formula  symmetry  case  theory  calculated band gap [eV]
ordered CaY2Al0.5Ga0.5O  I4/mmm  -  DFT-HSE06  0.00
Ti3Ni3Ge2Si  P-62m  (10-10) slab, film thickness 16.0 Å  DFT-PBEsol  0.00
Cs2NiH4  I4/mmm  (100) slab, film thickness 9.1 Å  DFT-PBEsol  1.20
FePt2  P-62m  (10-10) slab, film thickness 12.7 Å  DFT-HSE06  0.00